* Fe2Ni3Al5 in C2/m, (010) surface, 7.9 Å film: DFT (PBEsol) (remark: doubtful) calculated electronic band gap 0.00 eV
* Al₃InLa₂ in #25, Ge at the Al position (Ge_Al) (next to 3 Al), 1 in 12: PBE+D3(BJ) N(E) within ~0.4 eV of E_F 0.628 states/eV per atom